With GGA-PBEsol, we obtain for a neutral O vacancy in otavite (CdCO3) in R-3c (30-atom cell, from the pure elements) a formation enthalpy of 4.35 eV.